DFT results

Compound & Space group & Method & Result \\
\hline
tetragonal LiY$_4$Se$_5$ & I4/m, no. 87 & r2SCAN & field gradient Vzz (Li) -0.03 ×10²¹ V/m²; field gradient Vzz (Y) 0.38 ×10²¹ V/m²; field gradient's asymmetry (Y) 0.55 \\
Ta9VO25 & I-4 & r2SCAN & field gradient Vzz (V) 4.13 ×10²¹ V/m²; field gradient's asymmetry (V) 0.00; quadrupole coupling size (V) 5.19 MHz; highest NQR line (V) 1.11 MHz \\
C16H16BeN2O3 & P-1 & r²SCAN+rVV10 & field gradient Vzz (Be) -0.167 ×10²¹ V/m²; field gradient's asymmetry (Be) 0.21; quadrupole coupling size (Be) 0.213 MHz; highest NQR line (Be) 0.108 MHz \\
Zr5Fe2Pd & I4/mcm & r2SCAN & field gradient Vzz (Fe) 3.80 ×10²¹ V/m²; field gradient's asymmetry (Fe) 0.67; field gradient Vzz (Pd) 12.2 ×10²¹ V/m²; field gradient's asymmetry (Pd) 0.00; quadrupole coupling size (Pd) 195 MHz; highest NQR line (Pd) 58.5 MHz \\